Computed values

When neutral Vac_{Fe} (site 1 of 2) in Fe6AlGe (iron aluminum germanide) [P-6m2] (24-atom cell, chemical potentials of the pure elements) is calculated with r²SCAN, the formation energy is 1.3 eV.
When a (100)-oriented surface of BaZn2AlSn intermetallic [I4mm] (d_slab = 4.6 Å) is calculated with HSE06 (remark: doubtful: it includes the strain energy of another functional's geometry), the surface energy γ is 0.7 J m⁻².
When a two-dimensional structure of TiHf2Se4Te2 [Cm] (number of layers: 1) is calculated with r2SCAN+rVV10, the calculated band gap is 0.0 eV.
When a (11-20)-oriented surface of YScAu2Ga2 intermetallic [P-3m1] (d_slab = 4.4 Å) is calculated with HISS, the work function Φ is 4.0 eV.
When a (11-20)-oriented surface of YTaN2 (yttrium tantalum nitride) [P6_3/mmc] (d_slab = 7.9 Å) is calculated with vdW-DF3-opt1, the work function Φ is 3.4 eV.
We ran SevenNet-0+D3(BJ) (machine-learned potential) on neutral Li_{i} in ordered Cd0.125Zn0.875S0.75Se0.25 [P3m1] (48-atom cell, chemical potentials of the pure elements) and found that its formation energy is -0.8 eV.
We ran r2SCAN+rVV10 on the (100) surface of LaAuO3 [P21/m] (11.4 Å film) and found that its surface energy γ is 0.9 J m⁻².
We ran r2SCAN+D3(BJ)-ATM on In_{Ge} (site 1 of 6) in ordered Sn0.2Ge0.6Si0.2 [Cm] (1 of 18 replaced) and found that its substitution energy is 0.6 eV.
We ran TASK on a (100)-oriented surface of YCuSb2 (yttrium copper antimonide) [P4/nmm] (d_slab = 4.3 Å) (remark: doubtful) and found that its work function Φ is 4.0 eV.
When neutral Va_{Sb} in Ti6VSb2 (titanium vanadium antimonide) [P-62m] (cell size N_atoms = 27) is calculated with r²SCAN, the average DOS within approximately ±0.4 eV of the Fermi level is 1.046 states/eV per atom.
When Ti3Pd5 intermetallic [P4/mmm] is calculated with r2SCAN+SOC, the average DOS within approximately ±0.4 eV of the Fermi level is 0.700 states/eV per atom.
When CoNi2Cu intermetallic [I4/mmm] is calculated with r²SCAN, the magnetic moment per atom is 0.8 μB/atom.